formula  space group  system  method  remark  result
Rb₂MnBr₄  I4/mmm  -  PBEsol+DMFT  not the ground state  largest lasting moment of a d shell in the paramagnet 4.862 μB; largest instantaneous moment of a d shell 4.876 μB
Cr₄IrRhSi₂  P4̄m2  -  PBEsol+DMFT  -  largest lasting moment of a d shell in the paramagnet 1.410 μB; largest instantaneous moment of a d shell 2.340 μB; mass enhancement of the quasiparticles 2.247
LaCuF₆  R3̄m  -  PBEsol+DMFT  -  largest lasting moment of a d shell in the paramagnet 1.780 μB; largest instantaneous moment of a d shell 1.831 μB
infinite-layer LaNiO₂  -  at 10 GPa  PBEsol+DMFT  -  largest lasting moment of a d shell in the paramagnet 0.752 μB; largest instantaneous moment of a d shell 1.080 μB; mass enhancement of the quasiparticles 9.768
MoCo  Pm3̄m  -  PBEsol+DMFT  not the ground state  largest lasting moment of a d shell in the paramagnet 1.012 μB; largest instantaneous moment of a d shell 1.830 μB; mass enhancement of the quasiparticles 2.385
SrLaFe₂O₅  P4/mmm  -  PBEsol+DMFT  -  largest lasting moment of a d shell in the paramagnet 4.288 μB; largest instantaneous moment of a d shell 4.346 μB
CrCo₃  I4/mmm  (001) in-plane biaxial strain of +1%, no out-of-plane cell relaxation  PBEsol+DMFT  -  largest lasting moment of a d shell in the paramagnet 0.497 μB; largest instantaneous moment of a d shell 2.091 μB; mass enhancement of the quasiparticles 1.678
Ir₄CoAl₅  P4/mmm  (001)-plane biaxial strain: +2.4%  PBEsol+DMFT  -  largest lasting moment of a d shell in the paramagnet 0.313 μB; largest instantaneous moment of a d shell 1.362 μB; mass enhancement of the quasiparticles 1.431